DFT results

Nb2VSi6 (C222)
functional: r2SCAN
average Bader volume per Nb atom: 13.4 Å³
average Bader volume per V atom: 10.2 Å³
average Bader volume per Si atom: 14.7 Å³

Na2MnNp2S6 (No. 12)
functional: r2SCAN
shortest Mn–S bond length: 2.57 angstrom
shortest Np–S bond length: 2.69 angstrom
shortest Na–S bond length: 2.89 angstrom